Simulation summary

crystal	system	theory	remark	log10 of the pseudo-first-order Eyring rate constant per bond in s⁻¹ at 80 °C and 1 mol/L etchant	log10 of the pseudo-first-order Eyring rate constant per bond in s⁻¹ at 160 °C and 1 mol/L etchant
the aqueous cleavage of the Ge-Ge bond of Ge(GeH3)2(OH)-GeH3 (a cluster model of germanium) by water (helped by H3PO4)	3 further explicit waters, etchant at 1 mol/L, direct path with no adduct	LC-ωPBE-D3(BJ)/SMD//B3LYP-D4	this method missed its lab check; the change with temperature is unreliable; ωB97M-V's barriers for Ge and SiGe are far above those from measured etch rates	-11.7	-9.0